{"compound": "monoclinic MoTeS4", "space_group": "P2/m", "system": "+3% (100) biaxial strain, out-of-plane dimension fixed", "method": "rVV10", "remark": "doubtful: it relaxed to a cell whose proportions differ from the given one's by over 8%; without LO-TO splitting", "highest zone-center phonon frequency [cm-1]": 287}
{"compound": "Pb2Sb2O4BrCl", "space_group": "Amm2", "method": "BEEF-vdW", "longitudinal speed of sound in a polycrystal [km/s]": 3.278, "transverse speed of sound in a polycrystal [km/s]": 1.791, "elastic Debye temperature [K]": 216.8}
{"compound": "cubic Co7In", "space_group": "Fm-3m", "method": "r2SCAN+rVV10", "density of states within about 0.2 eV of the Fermi level [states/eV per atom]": 0.826, "spin polarisation near the Fermi level [%]": -64.87, "largest spin moment on one atom [μB]": 1.936}
{"compound": "hexagonal ordered Ti0.5Hf0.5S2", "space_group": "P-6m2", "method": "rVV10", "remark": "without LO-TO splitting", "highest zone-center phonon frequency [cm-1]": 370}
{"compound": "tetragonal BeHg4Te5", "space_group": "I-4", "method": "HSE06", "hole mass (harmonic mean over directions) [m_e]": 0.129}
{"compound": "orthorhombic Ca3TaN3", "space_group": "Cmcm", "method": "PBEsol", "lowest optical phonon at the zone centre (negative if imaginary) [cm⁻¹]": 37.30, "mean lattice thermal conductivity at 300 K [W/(m K)]": 5.450, "mean lattice thermal conductivity at 300 K with a single isotope of each element [W/(m K)]": 5.471}
{"compound": "tetragonal TaVMoRu", "space_group": "P4mm", "method": "LDA", "volume [Å³/atom]": 15}
{"compound": "tetragonal LuCo2Ge2", "space_group": "I4/mmm", "system": "uniaxial strain ∥ [001]: +3%, transverse dimensions constant", "method": "r²SCAN", "mean distance to the nearest neighbour [Å]": 2.461, "shortest distance from Ge to its first shell of neighbours [Å]": 2.318, "longest distance from Ge to its first shell of neighbours [Å]": 2.607}
{"compound": "orthorhombic SrCu2Te2", "space_group": "Fmmm", "method": "HSE06", "highest zone-centre vibration of the computed cell [cm⁻¹]": 145.3}
{"compound": "hexagonal TeAsBr", "space_group": "P63mc", "system": "at the lattice parameters of TeAsCl", "method": "HSE06+D3", "computed smallest direct gap [eV]": 1.430}
{"compound": "rhombohedral Zr6Nb", "space_group": "R-3", "method": "HSEsol", "density of states within about 0.2 eV of the Fermi level [states/eV per atom]": 1.054}
{"compound": "rhombohedral Ta4W", "space_group": "R-3m", "system": "uniaxially strained by -4.5% along [11-20]", "method": "AM05", "density of states within about 0.2 eV of the Fermi level [states/eV per atom]": 1.049}